According to DFT-r2SCAN, monoclinic Ag2CdSnSe2Te2 [C2] has a VRH shear modulus G of 13.14 GPa, an E_Hill of 35.90 GPa, a Poisson's ratio (Voigt–Reuss–Hill average) of 0.366, a longitudinal wave velocity of the polycrystalline aggregate of 3.275 km s⁻¹ and a polycrystalline shear wave velocity of 1.507 km s⁻¹.
At the PET-MAD-S 1.6 (machine-learned potential) level, trigonal CsLaPbF6 [P31c] (P3 chemical order, 100% hetero-pairs) shows a VRH shear modulus G of 17.56 GPa, an E_Hill of 47.40 GPa, a Γ-point frequency of the computational cell's topmost phonon branch of 386.0 cm-1, an energy relative to the P3 ordering with 60% unlike pairs of 13.98 meV per atom, a Poisson's ratio (Voigt–Reuss–Hill average) of 0.350 and a longitudinal wave velocity of the polycrystalline aggregate of 3.485 km s⁻¹.
At the SevenNet-0 (machine-learned potential) level, tetragonal Ca5Bi2O2 [P4/mmm] shows a VRH shear modulus G of 23.34 GPa, an E_Hill of 60.35 GPa, an elastic tensor component C11 of 71.13 GPa, an elastic tensor component C12 of 48.41 GPa, an elastic tensor component C13 of 29.97 GPa and an elastic tensor component C33 of 78.64 GPa.
At the PET-OMat-S (machine-learned potential) level, rhombohedral Ti4CrN5 [R-3m] shows a VRH shear modulus G of 142.6 GPa, an E_Hill of 360.7 GPa, an elastic tensor component C11 of 453.0 GPa, an elastic tensor component C12 of 160.5 GPa, an elastic tensor component C13 of 169.8 GPa and an elastic tensor component C33 of 397.6 GPa.
At the PET-OMat-S (machine-learned potential) level, rhombohedral Hg3MgSe2Te2 [R3m] shows a VRH shear modulus G of 13.38 GPa, an E_Hill of 35.77 GPa, an elastic tensor component C11 of 60.33 GPa, an elastic tensor component C12 of 28.46 GPa, an elastic tensor component C13 of 22.65 GPa and an elastic tensor component C33 of 60.91 GPa.
According to PET-OMAD-S (machine-learned potential), orthorhombic ZnSiSb2 [Pna21] has a VRH shear modulus G of 29.29 GPa, an E_Hill of 74.46 GPa, a Poisson's ratio (Voigt–Reuss–Hill average) of 0.271, a longitudinal wave velocity of the polycrystalline aggregate of 4.246 km s⁻¹, a polycrystalline shear wave velocity of 2.379 km s⁻¹ and a Debye temperature from elastic wave velocities of 262.6 K.
According to PET-OMat-S (machine-learned potential), Mn4NiC2As [P-6m2] has a VRH shear modulus G of 30.81 GPa, an E_Hill of 86.70 GPa, an elastic tensor component C11 of 241.4 GPa, an elastic tensor component C12 of 107.1 GPa, an elastic tensor component C13 of 118.0 GPa and an elastic tensor component C33 of 229.1 GPa.
At the PET-OMat-S (machine-learned potential) level, tetragonal WRu2Zn [P4/mmm] shows a VRH shear modulus G of 89.30 GPa, an E_Hill of 235.8 GPa, an elastic tensor component C11 of 300.1 GPa, an elastic tensor component C12 of 202.5 GPa, an elastic tensor component C13 of 164.9 GPa and an elastic tensor component C33 of 304.8 GPa.